Computed values

r²SCAN+D4 run on tetragonal AgGaTe4Zn2 (No. 121) (remark: doubtful: it includes the strain energy of another functional's geometry) finished: formation energy = -0.43 eV per atom
vdW-DF2 run on hexagonal Al3NiY3Zn2 (No. 189) finished: formation energy = -0.59 eV per atom
PBEsol run on orthorhombic AgHfScSe4 (No. 74) finished: formation energy = -1.19 eV per atom
BEEF-vdW run on tetragonal CGa2V6 (No. 139) (remark: doubtful: it includes the strain energy of another functional's geometry) finished: formation energy = -0.27 eV per atom
HSE06 run on tetragonal Ag2CuFeO8P2 (No. 81) (remark: doubtful: it relaxed to a cell whose proportions differ from the given one's by over 8%) finished: formation energy = -1.60 eV per atom
PBEsol run on trigonal AuCuNi2Sn4 (No. 164) finished: formation energy = -0.24 eV per atom
HSE06 run on orthorhombic magnesium orthostannate (No. 36) finished: formation energy = -2.28 eV per atom
r2SCAN run on LaYCN2O2 (P3m1) finished: formation energy = -2.41 eV per atom
r2SCAN run on YGaSn (P6/mmm) (remark: doubtful: it includes the strain energy of another functional's geometry) finished: formation energy = -0.42 eV per atom
PBEsol run on orthorhombic La5P4S (No. 71) finished: formation energy = -1.74 eV per atom
WC run on tetragonal BeCu2SnTe4 (No. 82) (remark: doubtful: it includes the strain energy of another functional's geometry) finished: formation energy = -0.17 eV per atom
PBEsol run on orthorhombic Au2BaMg5 (No. 71) finished: formation energy = -0.44 eV per atom
LDA run on B19 PtTi finished: formation energy = -0.98 eV per atom
HSE06 run on tetragonal Ga5HfIr (No. 123) finished: formation energy = -0.49 eV per atom
MS2 run on SrCu2SiTe4 (I222) (remark: doubtful: it includes the strain energy of another functional's geometry) finished: formation energy = -0.40 eV per atom
r2SCAN run on BaAu2Bi2 (P21/m) finished: formation energy = -0.58 eV per atom